{"formula": "In3 Sn1 Sr1", "sg": "No. 63", "xc": "DFT (r2SCAN)", "Bader volume averaged over Sr sites [Å^3]": 23.7, "Bader volume averaged over In sites [Å^3]": 30.8, "Bader volume averaged over Sn sites [Å^3]": 35.1}
{"formula": "Al12 Cu7 Y2", "sg": "No. 147", "xc": "DFT (r2SCAN)", "Bader volume averaged over Y sites [Å^3]": 15.9, "Bader volume averaged over Cu sites [Å^3]": 25.6, "Bader volume averaged over Al sites [Å^3]": 10.3}
{"formula": "C22H16CoN14S2", "sg": "P-1", "xc": "r²SCAN+rVV10", "Bader volume averaged over Co sites [Å^3]": 9.2, "Bader volume averaged over C sites [Å^3]": 9.5, "Bader volume averaged over N sites [Å^3]": 13.7, "Bader volume averaged over H sites [Å^3]": 5.5, "Bader volume averaged over S sites [Å^3]": 31.1}
{"formula": "B2 Ca1 Pd6 Pt1 Sr2", "sg": "No. 166", "xc": "DFT (r2SCAN)", "Bader volume averaged over Sr sites [Å^3]": 18.1, "Bader volume averaged over Ca sites [Å^3]": 12.9, "Bader volume averaged over Pd sites [Å^3]": 19.4, "Bader volume averaged over Pt sites [Å^3]": 25.8, "Bader volume averaged over B sites [Å^3]": 7.4}